First-principles data

HISS run on threefold-coordinated Si atom bonded to two Si and one O, close to the HfSiO4/Si(001) interface, 0.6 Å into the Si from interface 2, the lower (001) face of Si against HfSiO4, total charge +1, reaction: Si-H + H on an anion → bare Si + H2 (remark: one path at one site in one model; the same calculation in HSE06 missed its lab check) finished: reverse barrier = 0.10 eV
HISS run on threefold-coordinated Ga with a dangling bond, bonded to two As and one O, near the interface of Al2O3 on the cation-terminated In0.5Ga0.5As(001) surface, 0.5 Å into the In0.5Ga0.5As from interface 2, the lower cation-terminated (001) face of In0.5Ga0.5As against Al2O3, total charge +1, reaction: Ga-H → bare Ga + H in a nearby bond (remark: one path at one site in one model; the bonds that change differ from those named; an end point may not be fully relaxed; the products have a lower arrangement; not checked against measurements) finished: reverse barrier = 0.31 eV
HSE06 hybrid DFT run on ordinary In-O bond in the near-interface region of a-SiO2 on a-InGaZnO4, model 2, 0.4 Å into the amorphous SiO2 from interface 1, total charge 0, reaction: In-O + H2O → In-OH + H-O (remark: one path at one site in one model; the bonds that change differ from those named; an end point may not be fully relaxed; may include a change elsewhere in the stack; not checked against measurements) finished: reverse barrier = 0.20 eV
HSE06 hybrid DFT run on V_O near the a-HfO2/a-SiO2 interface, 2.0 Å into the amorphous HfO2 from interface 1, total charge 0, reaction: among the atoms of the O vacancy + H2, a step that breaks Hf-H, Hf-O, Hf-H, Hf-O, Hf-O and Hf-H and forms Hf-O, Hf-H, Hf-O, Hf-O, Hf-O, Hf-O, Hf-H, Hf-H and O-Si (remark: one path at one site in one model; a more direct path may be much lower; may include a change elsewhere in the stack; not checked against measurements) finished: reverse barrier = 0.63 eV
r2SCAN+rVV10 run on mono-F-terminated Si(100)-(2×1) (one F bonded to each dimer atom), etch step (*Ge)SiF3 + HF(g) → *GeH + SiF4(g) (HF breaking the last Si-Ge back bond; once the site has reacted with 2 F2; Ge in place of two of the site's Si neighbours), surface area of 1.18 nm² per cell (remark: this method missed its lab check on barriers; a barrierless path may exist; a higher saddle may lie on the way; a lower path may exist; other bonds change too; the saddle covers only a later part of the step; the saddle covers only part of the step) finished: reverse reaction barrier with the products still adsorbed = 1.92 eV
HSE06-D3(BJ)//r2SCAN+rVV10 with a CCSD(T) cluster correction run on hydroxylated α-cristobalite SiO2(101) (4.9 OH/nm², single silanols), etch step (*O)3Ti(OH) + HF(g) → (*O)3TiF + H2O(g) (HF replacing OH; Ti in place of the reacting Si atom), simulation cell of 1.63 nm² (remark: r2SCAN+rVV10 missed its lab check on barriers; a higher saddle may lie on the way; the saddle covers only a later part of the step; the saddle covers only part of the step) finished: E(TS) − E(adsorbed products) = 0.19 eV
RPBE run on a Si dangling bond (backed by three Si) near the interface of Al2O3 on Si(001), 0.9 Å into the Si from interface 1, the upper (001) face of Si against Al2O3, total charge 0, reaction: Si-H → bare Si + H in a nearby bond (remark: one path at one site in one model; the products have a lower arrangement; the same calculation in HSE06 missed its lab check) finished: reverse barrier = 0.33 eV, reaction energy ΔE_r (E_FS − E_IS) = 1.40 eV
HSE06 hybrid DFT run on V_O near the a-Al2O3/a-InGaZn4O7 interface, 0.2 Å into the amorphous InGaZn4O7 from interface 2, total charge 0, reaction: the O vacancy + H2 → 2 H on its cations (remark: one path at one site in one model; an end point may not be fully relaxed; the path dips below its end; not checked against measurements) finished: reverse barrier = 0.71 eV, reaction energy ΔE_r (E_FS − E_IS) = 0.04 eV